HfMoGe (space group Pnma, no. 62), at the r2SCAN equilibrium geometry, lattice constants ordered b < a < c by HSE06 + Boltzmann transport with a constant mean free path (remark: the same calculation in r2SCAN missed its lab check; a component's sign depends on the scattering that is assumed) => ordinary RH (B ∥ a, B → 0, 295 K) 4.70 ×10⁻¹⁰ m³/C, ordinary Hall effect (OHE) coefficient in a weak b-axis magnetic field at 295 K (negative for electrons) -5.09 ×10⁻¹⁰ m³/C, low-field ordinary Hall coeff. (295 K, B ∥ c, n-type negative) 4.64 ×10⁻¹⁰ m³/C, direction-averaged ordinary low-field Hall coefficient RH at 295 K (negative for electrons) 1.42 ×10⁻¹⁰ m³/C